Computed values

1. BaAuSbTe3 (010) surface (P2_1/m, No. 11), 8.9 Å thick film: r2SCAN mean distance to the nearest neighbour 2.853 Å, distance between the film's outermost nuclei 7.537 Å, shortest distance between two atoms 2.636 Å
2. Cs2PdTeO6 (P-3m1), (11-20) surface, 9.6 Å film: HSE06 mean distance to the nearest neighbour 2.170 Å, distance between the film's outermost nuclei 8.885 Å, shortest distance between two atoms 1.914 Å
3. Ti5TaIn4 (101) surface (P4/mmm, No. 123), 11.7 Å thick film: r2SCAN mean distance to the nearest neighbour 2.821 Å, distance between the film's outermost nuclei 10.99 Å, shortest distance between two atoms 2.588 Å
4. YPt3As (I4mm), (100) surface, 8.0 Å film: r2SCAN mean distance to the nearest neighbour 2.495 Å, distance between the film's outermost nuclei 7.020 Å, shortest distance between two atoms 2.346 Å
5. VAu3 (0001) surface (P6_3/mmc, No. 194), 6.9 Å thick film: r2SCAN (remark: not the ground state) mean distance to the nearest neighbour 2.838 Å, distance between the film's outermost nuclei 4.865 Å, shortest distance between two atoms 2.796 Å
6. BaPdNiZn (11-20) surface (R3m, No. 160), 6.5 Å thick film: r2SCAN mean distance to the nearest neighbour 2.571 Å, distance between the film's outermost nuclei 5.065 Å, shortest distance between two atoms 2.411 Å
7. Ca2Ga3Al (Cm), (010) surface, 9.0 Å film: r2SCAN mean distance to the nearest neighbour 2.803 Å, distance between the film's outermost nuclei 7.136 Å, shortest distance between two atoms 2.616 Å
8. La2Pd6P, (0001)-oriented slab, approximately 11 Å thick, indexed in the ordered unit cell, with Ni on the outermost Pd sites: PBEsol mean distance to the nearest neighbour 2.386 Å, height between the outermost atoms 7.902 Å, distance from a replaced site to the nearest atom of the rest of the film 2.139 Å
9. Nb5Mo3 (110) surface (P4/mmm, No. 123), 6.8 Å thick film: r2SCAN mean distance to the nearest neighbour 2.715 Å, distance between the film's outermost nuclei 4.511 Å, shortest distance between two atoms 2.699 Å
10. Mn3Fe5 (R-3m), (11-20) surface, 4.8 Å film: PBEsol (remark: doubtful) mean distance to the nearest neighbour 2.338 Å, distance between the film's outermost nuclei 4.107 Å, shortest distance between two atoms 2.315 Å
11. PtSn4-type IrSn4 (010) surface, 11.5 Å thick film: r2SCAN mean distance to the nearest neighbour 2.738 Å, distance between the film's outermost nuclei 8.859 Å, shortest distance between two atoms 2.694 Å
12. ordered Cs0.5K0.5CdP (11-20) surface (P-3m1, No. 164), 6.6 Å thick film: HSE06 mean distance to the nearest neighbour 2.771 Å, distance between the film's outermost nuclei 5.479 Å, shortest distance between two atoms 2.406 Å
13. Ag3Br2Cl2 (P-1), (100) surface, 7.8 Å film: r2SCAN mean distance to the nearest neighbour 2.554 Å, distance between the film's outermost nuclei 6.465 Å, shortest distance between two atoms 2.473 Å
14. CaY2Pd (P4/mmm), (110) surface, 7.5 Å film: r2SCAN mean distance to the nearest neighbour 3.093 Å, distance between the film's outermost nuclei 5.491 Å, shortest distance between two atoms 2.822 Å
15. Sc5ZrIn4 (110) surface (P4/mmm, No. 123), 9.3 Å thick film: r2SCAN mean distance to the nearest neighbour 3.039 Å, distance between the film's outermost nuclei 7.403 Å, shortest distance between two atoms 2.960 Å
16. CoIn2 (Fddd), (100) surface, 3.9 Å film: r2SCAN mean distance to the nearest neighbour 2.553 Å, distance between the film's outermost nuclei 3.395 Å, shortest distance between two atoms 2.417 Å
17. LaRhSn2 (Cmcm), (001) surface, 9.2 Å film: r2SCAN mean distance to the nearest neighbour 2.781 Å, distance between the film's outermost nuclei 7.277 Å, shortest distance between two atoms 2.605 Å
18. indium monotelluride (101) surface (I4/mcm, No. 140), 8.1 Å thick film: PBEsol mean distance to the nearest neighbour 2.872 Å, distance between the film's outermost nuclei 6.234 Å, shortest distance between two atoms 2.659 Å
19. aluminum arsenate (100) surface (Cmmm, No. 65), 9.0 Å thick film: r2SCAN mean distance to the nearest neighbour 1.794 Å, distance between the film's outermost nuclei 8.372 Å, shortest distance between two atoms 1.727 Å
20. Ga2AlN3 (C2221), (110) surface, 4.2 Å film: r2SCAN mean distance to the nearest neighbour 1.810 Å, distance between the film's outermost nuclei 3.696 Å, shortest distance between two atoms 1.787 Å
21. manganese mononitride (110) surface (I4/m, No. 87), 15.8 Å thick film: r2SCAN mean distance to the nearest neighbour 1.789 Å, distance between the film's outermost nuclei 14.07 Å, shortest distance between two atoms 1.746 Å
22. Mn3Sn, (10-10)-oriented slab, thickness of about 9 Å, with substitution of the outermost Sn by Pb: PBEsol (remark: doubtful) mean distance to the nearest neighbour 2.420 Å, height between the outermost atoms 8.480 Å, distance from a replaced site to the nearest atom of the rest of the film 2.787 Å